r²SCAN run on a-InGaZnO4 (cooling rate 270 K/ps), Zn atom (bonded to 4 O at 1.90 to 2.07 Å), non-defective cell, melt-quench realization 1 (remark: such values missed their lab check; a learned potential made the glass) finished: ⁶⁷Zn quadrupolar coupling constant C_Q = -24.5 MHz, EFG asymmetry parameter η = 0.77